{"compound": "amorphous InGaZnO4 (cooled at 270 K/ps)", "system": "Zn atom (bonded to 3 O; to 4 O without the defect; 2.43 Å from the defect) at an O vacancy holding one H (charge -1; as H on metal; the missing O was bonded to 1 In, 1 Ga and 2 Zn; nearest metals Ga at 1.9 Å, Zn at 2.4 Å, Zn at 2.5 Å, In at 2.9 Å and Ga at 3.4 Å)", "method": "LAK on r2SCAN geometries", "remark": "such values missed their lab check; a learned potential made the glass; it may ionize in a larger cell; metals trap two of the electrons, and in HSE06 such forms are almost never as stable as charge +1", "C_Q (e²qQ/h) of ⁶⁷Zn [MHz]": 60.0}